Simulation summary

Calculations on the reaction O-H* + HfCl4 → O-HfCl3* + HCl at a full inhibitor layer of (dimethylamino)trimethylsilane (bound by SiMe3(NMe2) + H* → SiC3H9* + C2H7N; 3.1 per nm²) on OH-terminated monoclinic HfO<sub>2</sub>(-111) (2.3 terminal and 2.3 bridging OH nm⁻²) (10 Pa gas pressure, 1.31 nm² cell) with transition-state theory on optB88-vdW//r²SCAN+rVV10 (remark: not checked against measurements; a higher saddle may lie on the way; an unconfirmed saddle; other bonds change too; with estimated vibrations) yield a base-10 logarithm of the per-site net rate in s⁻¹ at 150 °C, assuming no competing reactions of -33.0, a base-10 logarithm of the per-site net rate in s⁻¹ at 250 °C, assuming no competing reactions of -27.0 and a base-10 logarithm of the per-site net rate in s⁻¹ at 350 °C, assuming no competing reactions of -22.9.

Calculations on triethylaluminium adsorbed on a full inhibitor layer of butanethiol (bound by BuSH → C4H9S* + ½ H2; 5.7 per nm²), less one molecule per cell, on clean (0001) surface of ruthenium (10 Pa gas pressure, 1.57 nm² cell) with transition-state theory on r²SCAN+rVV10 (remark: not checked against measurements; with estimated vibrations) yield a common logarithm of the fraction of sites occupied by the intact molecule at equilibrium at 250 °C, disregarding reactions of -8.8.